Simulation summary

Calculations on C/PtSi(011), Si-terminated, axes b < a < c (1.58 nm² cell) with optB88-vdW//rev-vdW-DF2 (remark: not checked against measurements; the surface itself rearranges) yield an average formation energy per adsorbate with respect to CH4 and H2 gases, 10.1 adsorbates/nm² of 3.24 eV.

With rev-vdW-DF2, we obtain for the reaction 3 Al3Ti(s) + Ti(N(CH3)2)2Cl2(g) → 2 AlN(s) + 4 TiC(s) + 19/3 Al(s) + 1/3 [AlCl3]2(g) + 6 H2(g) (remark: this method missed its lab check, putting depositions too far uphill) an electronic energy change of the reaction, ΔE of -5.68 eV, a reaction free energy at 200 °C with each gas at 1 bar of -9.65 eV, a reaction free energy at 300 °C with each gas at 1 bar of -10.19 eV and a reaction free energy at 400 °C with each gas at 1 bar of -10.75 eV.

Calculations on titanium on the gallium site near the interface of a-Al2O3 on a-InGa3Zn2O8 (2.2 Å into the amorphous InGa3Zn2O8 from interface 1) with HISS (remark: one site in one model; shallow levels aren't counted) yield a charge state stable throughout the band gap of amorphous InGa3Zn2O8 of 1 e.

With DFT-r2SCAN, we obtain for an O atom (bonded to 2 In and 1 Zn; 2.73 Å from the defect) at an O vacancy holding two H (charge 0; as two H on metals; the missing O was bonded to 2 In and 2 Zn; nearest metals Zn at 1.9 Å, In at 2.2 Å, Zn at 2.5 Å, In at 2.5 Å and Zn at 3.0 Å) in amorphous oxide with a metal composition of In:Ga:Zn = 3:1:1 (remark: such values missed their lab check; a learned potential made the glass; the sign means little, as η is near 1) a C_Q(¹⁷O) of 3.03 MHz and an asymmetry parameter η of the electric field gradient tensor of 0.93.